Task: estimate the r2SCAN molecular dynamics result for a recoiling Se atom in WSe2 (2H polytype, bonded to 3 W, 150-atom cell at 0 K, at r2SCAN+rVV10's lattice, kicked about 3° off [0001], 47° from pointing at a bonded neighbour, on a line that passes 0.2 Å from the Se atom 3.3 Å ahead).
Answer: greatest distance of the primary recoil atom from its original site for an initial kinetic energy of 6.91 eV 0.84 Å, greatest distance of the primary recoil atom from its original site for an initial kinetic energy of 11.9 eV 1.10 Å, greatest distance of the primary recoil atom from its original site for an initial kinetic energy of 20.6 eV 2.20 Å, greatest distance of the primary recoil atom from its original site for an initial kinetic energy of 24.8 eV 2.28 Å, greatest distance of the primary recoil atom from its original site for an initial kinetic energy of 29.7 eV 2.14 Å and greatest distance of the primary recoil atom from its original site for an initial kinetic energy of 35.7 eV 2.35 Å

Q: What does r2SCAN molecular dynamics give for the Hf primary knock-on atom (PKA) in hafnium dioxide (monoclinic baddeleyite, a < b < c, β = 99°, bonded to 7 O, 192-atom supercell at 0 K, recoil about 3° off a bond axis, pointing towards that neighbour, 3° from pointing at a bonded neighbour, 112° from the c axis, impact parameter 0.2 Å to the O atom 2.0 Å ahead)?
A: The greatest distance of the primary recoil atom from its original site for an initial kinetic energy of 11.9 eV is 1.12 Å, the greatest distance of the primary recoil atom from its original site for an initial kinetic energy of 17.2 eV is 1.38 Å, the greatest distance of the primary recoil atom from its original site for an initial kinetic energy of 20.6 eV is 1.53 Å, the greatest distance of the primary recoil atom from its original site for an initial kinetic energy of 24.8 eV is 1.73 Å, the greatest distance of the primary recoil atom from its original site for an initial kinetic energy of 29.7 eV is 1.98 Å and the greatest distance of the primary recoil atom from its original site for an initial kinetic energy of 35.7 eV is 2.44 Å.